At the HSE06 level, La<sub>2</sub>BiSb [P4/mmm] shows a lowest optical phonon at the zone centre (negative if imaginary) of 54.08 cm⁻¹.
According to LDA, ordered Ge<sub>0.25</sub>Si<sub>0.75</sub> [P-4m2] (under 1 GPa pressure) has a volume of 20.1 Å³/atom.
According to HSE06+D3(BJ), Hg<sub>2</sub>SbI<sub>2</sub> [P-1] has a volume of 33.9 Å³/atom.
At the HSE06 level, Hg<sub>3</sub>ZnS<sub>3</sub>Te [R3m] shows a calculated band gap of 0.68 eV.
According to r²SCAN, Ti<sub>2</sub>RuCu [P4/mmm] has a formation energy of -0.42 eV/atom.
According to revTPSS, La<sub>2</sub>CuAu [Amm2] (remark: doubtful: it includes the strain energy of another functional's geometry) has a formation energy of -0.39 eV/atom.
According to PET-OMat-S (machine-learned potential), CoNi<sub>3</sub> [R-3m] has a shear modulus (Hill average) of 97.13 GPa, a Young's modulus (Hill average) of 250.4 GPa, an elastic constant C11 of 357.7 GPa, an elastic constant C12 of 133.5 GPa, an elastic constant C13 of 103.9 GPa and an elastic constant C33 of 379.6 GPa.
At the PBEsol level, CdMg<sub>3</sub>Se<sub>3</sub>Te [R3m] shows a hole mass (harmonic mean over directions) of 0.401 m_e, a shear modulus (Hill average) of 14.09 GPa, a Young's modulus (Hill average) of 38.29 GPa, an elastic constant C11 of 67.90 GPa and an elastic constant C12 of 35.44 GPa.